Calculated properties

Calculations on Nb3CrRu2 (space group Cmmm) with r2SCAN yield a number of electrons in occupied 4d states per Nb atom of 4.1, an occupied Nb 4d band centre relative to EF of -3.16 eV, a number of electrons in occupied 3d states per Cr atom of 5.2, an occupied Cr 3d band centre relative to EF of -1.90 eV, a number of electrons in occupied 4d states per Ru atom of 7.2 and an occupied Ru 4d band centre relative to EF of -3.48 eV.
With r2SCAN+rVV10, we obtain for CsZnGaBr4 (space group P2_1/m, #11) an atomic volume of 32 Å^3/atom.
Calculations on ScPd12In3 (space group P4/mmm, #123) with r2SCAN yield a N(EF) of 0.70 per eV per atom.
Calculations on RbKGeSeS2 (space group C2/m, #12) with r2SCAN+rVV10 yield an elastic tensor component C11 of 37.7 GPa, an elastic tensor component C12 of 5.5 GPa, an elastic tensor component C13 of 15.5 GPa, an elastic tensor component C22 of 47.2 GPa, an elastic tensor component C23 of 5.8 GPa and an elastic tensor component C33 of 40.8 GPa.
With r2SCAN, we obtain for LuNbB4 (space group P6/mmm) a real permittivity ε′ at 633 nm of 3.0 and a dielectric loss factor ε″ at 633 nm wavelength of 23.
Calculations on Ni5PdPt6 (space group Cmmm, #65) with r2SCAN yield a magnitude of the Ni spin magnetic moment with spin-orbit coupling of 0.97 Bohr magnetons, a magnitude of the Pd spin magnetic moment with spin-orbit coupling of 0.24 Bohr magnetons, a magnitude of the Pt spin magnetic moment with spin-orbit coupling of 0.37 Bohr magnetons and a total spin magnetic moment with spin-orbit coupling of 6.90 μB per formula unit.
With r2SCAN, we obtain for LaEr3S6 (space group P2_1/m, #11) an electron effective mass mn* (density of states) of 0.78 m_0, an effective density of states in the conduction band at 300 K of 1.7e+19 per cm³, an energy distance from the lowest conduction band to the next of 0.64 eV, a valence-band hole effective mass of 0.67 m_0, a density-of-states mass md* for holes of 0.84 m_0 and a Nv at 300 K of 1.9e+19 per cm³.
With r2SCAN+U, we obtain for Li3FeP8O24 (space group C2, #5) a net magnetization of 0.2 Bohr magnetons per atom.